Simulation summary

## AuAsTe (P-1, No. 2), (1 0 0) facet, film 11.8 angstroms in thickness
DFT (PBEsol) results
surface formation energy: 0.45 J m-2

## tantalum aluminum oxide (Ta2AlO6) (P4_2/mnm, No. 136), (1 0 0) facet, film 4.6 angstroms in thickness
DFT-LDA results
remark: doubtful: it includes the strain energy of another functional's geometry
surface formation energy: 1.57 J m-2

## Ag5Al3 intermetallic (C2/m, No. 12), (1 0 0) facet, film 9.2 angstroms in thickness
DFT (PBEsol) results
surface formation energy: 0.98 J m-2

## NaTlO2 (I41/amd), (101) surface, 12.8 Å film
HSE06 hybrid DFT results
surface formation energy: 0.48 J m-2

## Ga2Al3PAs4 (R3m, No. 160), (11-20) facet, film 8.0 angstroms in thickness
SCAN+rVV10 results
remark: doubtful: it includes the strain energy of another functional's geometry
surface formation energy: 0.92 J m-2

## PtNiCu6 intermetallic (C2/m, No. 12), (0 1 0) facet, film 7.3 angstroms in thickness
SOGGA results
remark: doubtful: it includes the strain energy of another functional's geometry
surface formation energy: 2.08 J m-2

## Co2CuAl3 (P4/mmm), (110) surface, 4.0 Å film
r2SCAN meta-GGA results
surface formation energy: 1.87 J m-2

## WAu (Pm-3m), (110) surface, 4.5 Å film
MACE-MPA-0 (machine-learned potential) results
surface formation energy: 0.99 J m-2

## CsAcS2 (R-3m), (11-20) surface, 4.4 Å film
SevenNet-l3i5 (machine-learned potential) results
surface formation energy: 0.41 J m-2

## rubidium magnesium silver telluride (RbMgAgTe2) (I-4m2, No. 119), (1 0 0) facet, film 6.7 angstroms in thickness
HSE06 hybrid DFT results
surface formation energy: 0.42 J m-2

## Mn2NiAl3 (P4/mmm), (101) surface, 8.0 Å film
optB86b-vdW results
remark: doubtful: it includes the strain energy of another functional's geometry
surface formation energy: 2.30 J m-2

## cesium aluminum chloride (Pnma, No. 62), (1 0 0) facet, film 17.5 angstroms in thickness
r2SCAN meta-GGA results
surface formation energy: 0.12 J m-2

## KAsF6 (C2/m), (001) surface, 16.8 Å film
DFT-LDA results
remark: doubtful: it includes the strain energy of another functional's geometry
surface formation energy: 0.10 J m-2

## TlCuZrSe3 (Cmcm), (110) surface, 7.4 Å film
DFT (PBEsol) results
surface formation energy: 0.45 J m-2

## caesium selenide (Fdd2, No. 43), (0 1 0) facet, film 19.2 angstroms in thickness
HSE06 hybrid DFT results
remark: doubtful: it includes the strain energy of another functional's geometry
surface formation energy: 0.04 J m-2

## MgMnF4 (C2/c), (110) surface, 9.2 Å film
WC results
remark: doubtful: it includes the strain energy of another functional's geometry
surface formation energy: 0.66 J m-2

## copper zinc arsenide (CuZnAs) (P6_3mc, No. 186), (11-20) facet, film 8.2 angstroms in thickness
SCAN+rVV10 results
remark: doubtful: it includes the strain energy of another functional's geometry
surface formation energy: 0.91 J m-2

## manganese gallium silicide (Mn2Ga2Si) (P-3m1, No. 164), (0001) facet, film 14.9 angstroms in thickness
WC results
remark: doubtful: it includes the strain energy of another functional's geometry
surface formation energy: 1.84 J m-2

## titanium rhodium silicide (TiRhSi) (Pnma, No. 62), (1 0 0) facet, film 6.2 angstroms in thickness
PET-OMat-S (machine-learned potential) results
surface formation energy: 2.16 J m-2

## C49 titanium disilicide (Cmcm, No. 63), (1 1 0) facet, film 13.6 angstroms in thickness
HSE12s results
remark: doubtful: it includes the strain energy of another functional's geometry
surface formation energy: 2.06 J m-2

## PdTe (R3m), (11-20) surface, 22.1 Å film
vdW-DF-cx results
remark: doubtful: it includes the strain energy of another functional's geometry
surface formation energy: 0.70 J m-2

## CoAgCu intermetallic (C2/m, No. 12), (1 0 0) facet, film 11.9 angstroms in thickness
EAM (force field) results
surface formation energy: 1.57 J m-2

## cesium hexabromouranate(IV) (Fm-3m, No. 225), (1 1 1) facet, film 6.4 angstroms in thickness
PET-OMat-S (machine-learned potential) results
surface formation energy: 0.03 J m-2

## lead telluride (PbTe2) (Pnnm, No. 58), (0 0 1) facet, film 9.5 angstroms in thickness
HISS+SOC results
remark: doubtful: it includes the strain energy of another functional's geometry
surface formation energy: 0.13 J m-2